MACE-MPA-0 (machine-learned potential) predicts that orthorhombic Ti7CoCu8 (space group #25) has a lowest Γ-point phonon frequency excluding acoustic modes (imaginary reported as negative) of 79.06 cm-1. r²SCAN predicts that tetragonal Pb4SnS4Te (space group #107) (+0.5% [100] uniaxial strain) has a strain energy of 0.122 meV per atom and a uniaxial stress (tension positive) of 0.270 GPa.